First-principles data

Calculations on Ge5Sn (space group P3m1) with LAK yield a formation energy of 0.0 eV per atom.
With PBE+D3, we obtain for SrHg (space group No. 221) (in the CaHg lattice) a density of states within about 0.2 eV of the Fermi level of 0.530 states/eV per atom, a mean Fermi velocity of 7.092 10⁵ m/s, a shear modulus (Hill average) of 28.87 GPa, a Young's modulus (Hill average) of 75.66 GPa, an elastic constant C11 of 90.81 GPa and an elastic constant C12 of 54.28 GPa.